r2SCAN-L gives MgSnCl6 (R-3) a calculated minimum direct energy gap of 2.600 eV. PBEsol predicts that Al3BP4 (P63mc) has a mean κ_lat (T = 300 K) of 58.83 W/m-K, a κ_L perpendicular to c at 300 K of 58.59 W/m-K, a c-axis lattice thermal conductivity at 300 K of 59.30 W/m-K and a lattice thermal conductivity (κ_xx + κ_yy + κ_zz)/3 at 300 K with one isotope per element of 58.98 W/m-K. r2SCAN+rVV10 gives Ge5SnS5Te (P3m1) (-1.2% biaxial strain in the (0001) plane) (remark: doubtful: it relaxed to a cell whose proportions differ from the given one's by over 8%) a volume of 24 Å3/atom. r²SCAN predicts that ScYB4 (Pmmm) (1 + 1 superlattice) has a density of states within about 0.4 eV of the Fermi energy of 0.292 states/eV per atom, an isotropically averaged Drude plasma energy of 4.857 eV and an orientation-averaged ρλ product of 12.57 10⁻¹⁶ Ω m². LDA gives Ga4CaP4S (R3m) (remark: doubtful: it includes the strain energy of another functional's geometry) a formation energy of -0.6 eV/atom. PET-OMat-S+D3(BJ) (machine-learned potential) predicts that HgYNS (R-3m) has a frequency of the lowest Γ-point optical mode (negative values denote imaginary frequencies) of 39.63 1/cm. LDA gives tetragonal scheelite VBiO4 a calculated minimum direct energy gap of 2.134 eV. PBEsol predicts that SnCuLaS3 (P21/m) (on the lattice of YCuSnS3) has a calculated minimum direct energy gap of 1.415 eV. GAM predicts that NbZr2HfN4 (Pmmm) has a formation energy of -0.9 eV/atom. r²SCAN predicts that BAl3PSb3 (R3m) has a crystallographic density D_x of 4.038 g/cm3, a mean NN distance of 2.455 Å, an a of 4.134 Å, a lattice constant c of 40.69 Å and a ⟨d_NN⟩ (B site, 4-fold coordination) of 2.405 Å. PBEsol+SOC gives CuPt2Ir (Pmmm) a density of states within about 0.2 eV of the Fermi energy of 1.049 states/eV per atom. PET-MAD-S 1.6 (machine-learned potential) predicts that Mo2CuRh (P4/mmm) (remark: without LO-TO splitting) has a top zone-centre optical mode of 224 1/cm.